Calculated properties

| Compound | Case | Functional | Remark | Result |
|---|---|---|---|---|
| gas-phase reaction AlH2(CH3) → AlH + CH4 | - | r²SCAN+rVV10//PBE0-D3(BJ) | the same calculation in ωB97M-V missed its lab check on main-group barriers | activation enthalpy at 298 K (one step) 286.1 kJ/mol |
| gas-phase reaction VOCl3 + H2O → VOCl2(OH) + HCl | - | PBE0-D3(BJ) | not checked against measurements; the barrier from the reactants' complex may be much higher | activation enthalpy at 298 K (one step, from separated reactants) 53.0 kJ/mol; activation entropy at 298 K and 1 bar (one step, from separated reactants) -141 J/(mol K) |
| gas-phase formation of SiCl$_{4}$ and H$_{2}$ from SiHCl$_{3}$ and HCl by protonolysis | - | PW6B95-D3(BJ)//ωB97X-D3(BJ) | the same calculation in ωB97M-V missed its lab check on activation energies | activation enthalpy at 298 K (from separated reactants, singlet path) 168.7 kJ/mol |
| gas-phase reaction Te(OiPr)2 → Te(OH)(OiPr) + propene | - | ωB97M(2)//PBE0-D3(BJ) | not checked against measurements | activation enthalpy at 298 K (one step) 236.4 kJ/mol |
| gas-phase reaction SiMe3(OtBu) → SiMe3(OH) + Me2C=CH2 | - | ωB97M-V//PBE0-D3(BJ) | not checked against measurements | activation enthalpy at 298 K (one step) 239.6 kJ/mol; Gibbs energy of activation at 298 K and 1 bar (one step) 235 kJ/mol; Gibbs energy of activation at 500 K and 1 bar (one step) 232 kJ/mol; Gibbs energy of activation at 700 K and 1 bar (one step) 230 kJ/mol |
| gas-phase abstraction Ir(EtCp)(chd) + H → Ir(cyclo[C(CH2CH2)CHCHCHCH])(chd) + H2 | chd: 1,3-cyclohexadiene | PBE0-D3(BJ)//ωB97X-D3(BJ) | the same calculation in ωB97M-V missed its lab check on activation energies | activation enthalpy at 298 K (from separated reactants, doublet path) 26.1 kJ/mol |
| gas-phase reaction Ge(NiPr2)4 → GeH(NiPr2)3 + iPrN=CMe2 | - | r²SCAN-D4//PBE0-D3(BJ) | not checked against measurements | activation enthalpy at 298 K (one step) 239.6 kJ/mol |
| gas-phase reaction GeH3(NiPr2) → GeH3(NHiPr) + propene | - | r²SCAN-D4//PBE0-D3(BJ) | not checked against measurements | activation enthalpy at 298 K (one step) 251.4 kJ/mol |
| gas-phase reaction Hf(CH3O)(MeCp)2(CH3) + B(OH)(OSiH3)2 → Hf(OB(OSiH3)2)(CH3O)(MeCp)(CH3) + MeCpH | second reactant: a molecular model of boron's hydroxyl; surface modeled: silica; MeCpH: 1-methylcyclopentadiene | ωB97M-V//ωB97X-D3(BJ) | not checked against measurements; part of the path wasn't followed, so the barrier may be higher | activation enthalpy at 298 K (from separated reactants, singlet path) 62.0 kJ/mol |
| gas-phase reaction SiMe3(NMe2) → SiHMe3 + MeN=CH2 | - | PBE0-D3(BJ) | not checked against measurements | activation enthalpy at 298 K (one step) 329.7 kJ/mol; activation entropy at 298 K and 1 bar (one step) -9 J/(mol K) |
| gas-phase CH$_{3}$OH activation by Pt(CH$_{3}$)$_{2}$ through oxidative addition to yield PtH(CH$_{3}$O)(CH$_{3}$)$_{2}$ | - | PW6B95-D3(BJ)//ωB97X-D3(BJ) | the same calculation in ωB97M-V missed its lab check on activation energies | activation enthalpy at 298 K (from separated reactants, singlet path) 73.6 kJ/mol |
| the gas-phase reaction CF3CHCHC(CF3)O → CF2CCHC(CF3)O + HF | - | CCSD(T)//PBE0-D3(BJ) | the same calculation in ωB97M-V missed its lab check on main-group barriers | activation enthalpy at 298 K (one step) 327.0 kJ/mol |
| IrCl(CO)2 + HCl → IrHCl2(CO)2 (gas phase, oxidative addition) | - | ωB97M-V//ωB97X-D3(BJ) | this method missed its lab check on activation energies | activation enthalpy at 298 K (from separated reactants, singlet path) -27.4 kJ/mol |
| gas-phase reaction Sn(tBu)Cl3 → SnHCl3 + Me2C=CH2 | - | CCSD(T)//PBE0-D3(BJ) | not checked against measurements | activation enthalpy at 298 K (one step) 322.1 kJ/mol |
| gas-phase NH$_{3}$ activation by Co(CO)$_{3}$ through oxidative addition to yield CoH(NH$_{2}$)(CO)$_{3}$ | - | r²SCAN-D4//ωB97X-D3(BJ) | the same calculation in ωB97M-V missed its lab check on activation energies | activation enthalpy at 298 K (from separated reactants, doublet path) 58.1 kJ/mol |
| gas-phase reaction Ru(hfac)2(CO)2 + H2 → RuH(hfac)(CO)2 + Hhfac | hfac: hexafluoroacetylacetonato | ωB97M(2)//ωB97M-V | not checked against measurements; the saddle lies below the separated products; oxidative addition wasn't searched | activation enthalpy at 298 K (one step, from separated reactants) 77.5 kJ/mol |
| gas-phase reaction TiCp2Cl2 + HF → TiCpFCl2 + CpH | - | ωB97M-V//PBE0-D3(BJ) | not checked against measurements; the barrier from the reactants' complex may be much higher | activation enthalpy at 298 K (one step, from separated reactants) 132.1 kJ/mol; Gibbs energy of activation at 298 K and 1 bar (one step, from separated reactants) 173 kJ/mol; Gibbs energy of activation at 500 K and 1 bar (one step, from separated reactants) 203 kJ/mol; Gibbs energy of activation at 700 K and 1 bar (one step, from separated reactants) 232 kJ/mol |
| gas-phase protolysis CoCp(CO)2 + HCl → CoCl(CO)2 + CpH | - | r²SCAN-D4//ωB97X-D3(BJ) | the same calculation in ωB97M-V missed its lab check on activation energies | activation enthalpy at 298 K (from separated reactants, singlet path) 105.6 kJ/mol |
| the gas-phase reaction Al(iPr-amd)(C2H5)2 → AlH(iPr-amd)(C2H5) + C2H4 | iPr-amd: N,N'-diisopropylacetamidinate | rev-vdW-DF2//PBE0-D3(BJ) | the same calculation in ωB97M-V missed its lab check on main-group barriers | activation enthalpy at 298 K (one step) 189.8 kJ/mol |
| gas-phase reaction RuCpEt(CO)2 + NH3 → RuCp(NH2)(CO)2 + C2H6 | - | PBE0-D3(BJ) | not checked against measurements; the barrier from the reactants' complex may be much higher | activation enthalpy at 298 K (one step, from separated reactants) 228.2 kJ/mol; activation entropy at 298 K and 1 bar (one step, from separated reactants) -142 J/(mol K) |
| the gas-phase protolysis HfCl4 + H2O2 → Hf(OOH)Cl3 + HCl | - | PW6B95-D3(BJ)//ωB97X-D3(BJ) | the same calculation in ωB97M-V missed its lab check on activation energies; the saddle lies below the separated products | activation enthalpy at 298 K (from separated reactants, singlet path) -0.8 kJ/mol |
| the gas-phase reaction Sc(Me-amd)3 → Sc(CH3NC(CH2)NCH3)(Me-amd) + HMe-amd | HMe-amd: N,N'-dimethylacetamidine, Me-amd: N,N'-dimethylacetamidinate | r²SCAN+rVV10//PBE0-D3(BJ) | the same calculation in ωB97M-V missed its lab check on main-group barriers; the saddle lies below the separated products | activation enthalpy at 298 K (one step) 150.2 kJ/mol |
| gas-phase reaction RuF3 + NH3 → RuF2(NH2) + HF | - | ωB97M-V//PBE0-D3(BJ) | not checked against measurements; the saddle lies below the separated products; the reactants first form a complex; the products need a change of spin; the barrier from the reactants' complex may be much higher | activation enthalpy at 298 K (one step, from separated reactants) -45.5 kJ/mol; Gibbs energy of activation at 298 K and 1 bar (one step, from separated reactants) 0.0 kJ/mol; Gibbs energy of activation at 500 K and 1 bar (one step, from separated reactants) 31 kJ/mol; Gibbs energy of activation at 700 K and 1 bar (one step, from separated reactants) 62 kJ/mol |
| gas-phase formation of TaClI$_{4}$ and HI from TaI$_{5}$ and HCl by protonolysis | - | r²SCAN-D4//ωB97X-D3(BJ) | the same calculation in ωB97M-V missed its lab check on activation energies | activation enthalpy at 298 K (from separated reactants, singlet path) 4.7 kJ/mol |